DFT results

## Cd2Sc2InGaO8 in C2/m, biaxially strained by -2% in the (010) plane
GGA-PBE results
lattice constant a: 10.77 Å
lattice constant b: 6.540 Å
lattice constant c: 6.271 Å
density: 5.706 g/cm³
mean distance to the nearest neighbour: 2.093 Å
shortest distance from O to its first shell of neighbours: 2.037 Å

## NbN in Fm-3m
r²SCAN results
density of states within about 0.2 eV of the Fermi level: 0.460 states/eV per atom
mean Fermi velocity: 8.559 10⁵ m/s
energy relative to the WC type structure: 258.9 meV/atom

## Mg4S2SeTe in Imma, Imma order with 46% unlike pairs
GGA-PBEsol results
formation energy: -1.20 eV per atom

## SnBiSbSe4 in I-4m2
LDA results
lowest optical phonon at the zone centre (negative if imaginary): -105.3 cm⁻¹

## Al2NP in P3m1
RPBE results
elastic constant C44: 51.43 GPa

## InGaSe3 in R32
GGA-PBEsol results
remark: without LO-TO splitting
highest zone-center phonon frequency: 214 cm⁻¹

## akimotoite (magnesium metasilicate) in R-3, -3% (0001) biaxial strain, out-of-plane dimension fixed
mBJ results
mean electron effective mass: 0.45 electron masses

## HfCo4Al8 in I4/mmm, +3% biaxial strain in the (110) plane
GGA-PBEsol results
lattice constant a: 8.399 Å
lattice constant c: 5.159 Å
density: 5.757 g/cm³
mean distance to the nearest neighbour: 2.511 Å
shortest distance from Hf to its first shell of neighbours: 2.806 Å
longest distance from Hf to its first shell of neighbours: 3.301 Å